Calculated properties

Mo((CH3)3CN)2(N(CH3)2)2 adsorbed on Si-terminated Mo3Si(110) by r2SCAN+rVV10//rev-vdW-DF2 (remark: the same calculation in rev-vdW-DF2 missed its lab check) -> adsorbate binding energy (negative = attractive) -3.38 eV, formation energy relative to Mo(s), CH4(g), NH3(g) and H2(g) 8.61 eV
Mg–Zn pair (neutral atoms, isolated), collision: head-on, energy: CM frame, electronic state: lowest found by scalar-relativistic Hartree-Fock (remark: not checked against measurements) -> minimum interatomic separation R_min in a collision at 1 eV 2.445 Å, minimum interatomic separation R_min in a collision at 3 eV 2.007 Å, minimum interatomic separation R_min in a collision at 10 eV 1.515 Å, minimum interatomic separation R_min in a collision at 30 eV 1.167 Å, minimum interatomic separation R_min in a collision at 100 eV 0.887 Å, minimum interatomic separation R_min in a collision at 300 eV 0.667 Å
OH-terminated α-cristobalite SiO2(101), 4.9 single SiOH/nm², reaction O-SiMe2(NMe2)* + H → O-SiMe(NMe2)(CH2)* + H2 (hydrogen abstraction by a radical; following O-H* + SiMe2(NMe2)2 → O-SiMe2(NMe2)* + HNMe2; the grafted Si is bonded to one O of the surface), A = 1.63 nm² per surface cell by ωB97M-V//r2SCAN+rVV10 (remark: not checked against measurements) -> activation energy with respect to the adsorbed reactant 0.49 eV, transition state energy with respect to the isolated reactants 0.50 eV, reverse activation energy from the adsorbed products 0.57 eV, overall barrier height, largest energy difference between any state and a later, higher one, counting desorption 0.50 eV
4-atom tungsten cluster on the (111) surface of aluminum, energetically best arrangement flat on the substrate by r2SCAN+rVV10 -> smallest W-W separation within the cluster 2.40 Å, nearest-neighbor distance to a surface Al atom 2.54 Å, net spin magnetization of the cluster by Hirshfeld partitioning 1.5 Bohr magnetons, E_adh, frozen free-cluster reference (positive = bound) 10.12 eV
gaseous Te(SH)⁻, anion of: (sulfanyl)tellurium by ωB97M-V//ωB97X-D3(BJ) -> multiplicity of the most stable spin state 1
reaction Ru(cod)(CO)3* → Ru(cyclo[CCH2CH2CHCHCH2CH2CH])(CO)3* + H* on Ru(0001), cod: 1,5-cyclooctadiene by harmonic transition-state theory on rev-vdW-DF2 (remark: this method missed its lab check on barriers; a ligand is bound by another atom than usual) -> base-10 logarithm of the forward reaction rate constant in s⁻¹ at 200 °C 10.6, base-10 logarithm of the forward reaction rate constant in s⁻¹ at 300 °C 11.0, base-10 logarithm of the forward reaction rate constant in s⁻¹ at 400 °C 11.3, log10 of the backward rate constant in site⁻¹ s⁻¹ at 300 °C and unit coverages 4.5
bare Cu(111), reaction HfCp(NMe2)3 → C11H22HfN3* + H* (by C-H scission; HfCp(NMe2)3 = (cyclopentadienyl)tris(dimethylamido)hafnium) at a full inhibitor layer of trichloro(propyl)silane (bound by Si(nPr)Cl3 → SiC3H7Cl2* + Cl*; 2.0 per nm²), 1.48 nm² cell by rev-vdW-DF2//r2SCAN+rVV10 (remark: not checked against measurements; a product has no bond to the surface, and might desorb; the inhibitors move aside, over an unknown barrier) -> adsorbed-product state energy with respect to the isolated reactants -0.36 eV
gallium mononitride (GaN), interstitial H, lowest-energy configuration for each charge state by r2SCAN (remark: not checked against measurements) -> P_min (q = +1, E_F at VBM), lowest principal value of the elastic dipole tensor P_ij (P > 0 for expansion) 8.3 eV, intermediate principal value of the elastic dipole tensor (positive = expansive) for charge state +1, Fermi level at the VBM 8.3 eV, elastic dipole tensor, max. principal value (q = +1, E_F at VBM, > 0 for expansion) 9.6 eV